Calculated properties

[GGA-PBE] Cr3AlSi5 in C2: bulk modulus = 185 GPa
[r²SCAN] AlMoF6 in R-3: bulk modulus = 32 GPa
[r²SCAN] TiNbGaC in R-3m: bulk modulus = 162 GPa
[r²SCAN] TiPtBe in Pnma: bulk modulus = 169 GPa
[r²SCAN] TiCu4Be in Cmc21: bulk modulus = 159 GPa
[r²SCAN] OsNb4N3H2 in P-6m2, no spin: bulk modulus = 289 GPa
[r²SCAN] LiB4CN3 in Cmcm: bulk modulus = 117 GPa
[GGA-PBE] Th3P4-type La3S4, no spin: bulk modulus = 75 GPa; vs experiment: La3S4 (I-43d): bulk modulus = 74 GPa
[GGA-PBE] γ′-Ni3Ga: bulk modulus = 181 GPa
[GGA-PBE] hexagonal ZrO in P-62m: bulk modulus = 197 GPa
[r²SCAN] Ti2OsIr5B in P4/nmm: bulk modulus = 313 GPa
[r2SCAN+rVV10] NaTlF4 in I41/amd: bulk modulus = 83 GPa
[GGA-PBE] GdTiN2 in R-3m: bulk modulus = 200 GPa
[r²SCAN] Be3Sc2O3(BO3)2 in R3: bulk modulus = 160 GPa
[r²SCAN] LiHf2Mo in Fm-3m: bulk modulus = 121 GPa
[r²SCAN] NaTi2Cd2C in P63/mmc: bulk modulus = 67 GPa